crystal & space group & method & abs. cross section per particle volume (small sphere in water, 400–700 nm) [μm²/μm³] & abs. cross section per particle volume (small sphere in water, 700–1350 nm) [μm²/μm³] \\
\hline
Au$_2$AgIn & Pmmn, No. 59 & DFT (r2SCAN) & 19 & 2.3 \\
CoBe$_2$ & Cmcm, No. 63 & DFT (r2SCAN) & 14 & 6.4 \\
Ta$_2$AlB & P6$_3$/mmc, No. 194 & DFT (r2SCAN) & 13 & 5.7 \\
Cu$_5$ZnAl & Cmcm, No. 63 & DFT (r2SCAN) & 25 & 2.4 \\
TaCoB$_2$ & Pnma, No. 62 & DFT (r2SCAN) & 13 & 4.5 \\
Sc$_2$Pt$_2$In$_3$Ge & Cm, No. 8 & DFT (r2SCAN) & 13 & 4.3 \\
Eu$_2$O$_2$(CN$_2$) & P$\bar{3}$m1, No. 164 & DFT (r2SCAN) & 2.6 & 3.1 \\
La4Rh3 & R-3m & DFT (r2SCAN) & 14 & 5.7 \\
Ca2ScZn3 & Cmmm & DFT (r2SCAN) & 24 & 7.7 \\
Y$_2$MgZrO & P4/mmm, No. 123 & DFT (r2SCAN) & 18 & 7.0 \\
Ca$_2$Ir$_2$Sn & Immm, No. 71 & DFT (r2SCAN) & 14 & 6.2 \\
HfZrGe$_4$ & Amm2, No. 38 & DFT (r2SCAN) & 10 & 3.6 \\
Ca$_3$Mg$_7$Ir$_4$ & C2/m, No. 12 & DFT (r2SCAN) & 17 & 5.2 \\
La2Ni3CuGa4 & P-4m2 & DFT (r2SCAN) & 22 & 5.4 \\
Cu2HfSn & P63/mmc & DFT (r2SCAN) & 9.6 & 3.7 \\
Sc$_4$AgAu$_3$ & R$\bar{3}$m, No. 166 & DFT (r2SCAN) & 26 & 9.5 \\
Sc$_3$Rh$_2$Ge$_3$ & Cmcm, No. 63 & DFT (r2SCAN) & 14 & 5.3 \\
Zr6CuZn & Pm-3 & DFT (r2SCAN) & 14 & 3.2 \\
Na$_3$AgIn$_2$ & Fd$\bar{3}$m, No. 227 & DFT (r2SCAN) & 23 & 4.9 \\
Ca$_2$LaMg$_9$ & R$\bar{3}$m, No. 166 & DFT (r2SCAN) & 22 & 3.6 \\
MnPd$_2$As & Fm$\bar{3}$m, No. 225 & DFT (r2SCAN) & 15 & 7.3 \\
ScOsB$_2$ & Pnma, No. 62 & DFT (r2SCAN) & 12 & 3.8 \\
Pd$_2$Pt$_5$Ag & Pbam, No. 55 & DFT (r2SCAN) & 13 & 2.3 \\
HfZrMnCo & F-43m & DFT (r2SCAN) & 11 & 4.3 \\